DFT results

Task: estimate the harmonic transition-state theory on optB88-vdW//rev-vdW-DF2 result for the reaction CH3OH* → CH3O* + H* on Ru(0001) precovered with 1.3 PhEt per nm² (1.59 nm² cell, PhEt: ethylbenzene) (remark: the same calculation in rev-vdW-DF2 missed its lab check on clean surfaces' barriers; any barrier to entering the layer is left out).
Answer: base-10 logarithm of the reaction probability per incident gas molecule at 300 °C, if not blocked by the layer -1.4